Simulation summary

We ran r2SCAN+rVV10 with HSE06 band edges on a film of trigonal Pr₂O₂S(0001) on orthorhombic TaVO₅(010) (remark: 4f levels left out) and found that its valence offset (film less substrate) is 2.19 eV and its conduction offset (film less substrate) is 2.57 eV.